DFT results

Calculations on fluorine replacing O at the (101) twin boundary in monoclinic HfO₂ (substituting on the most compressed O site, charge +1, one solute atom per 0.82 nm²) with DFT-r2SCAN (remark: not checked against measurements; no finite-size charge correction) yield an E_seg relative to a substitutional site in bulk HfO₂ (negative if bound) of 0.58 eV.